{"compound": "WNi6Sn", "space_group": "P4/mmm, #123", "method": "HSE", "remark": "without LO-TO splitting", "highest phonon wavenumber at q = 0 (without LO–TO splitting) [1/cm]": 267}
{"compound": "SnSi5C6", "space_group": "C222", "method": "GFN1-xTB (tight binding)", "bulk modulus B [GPa]": 196}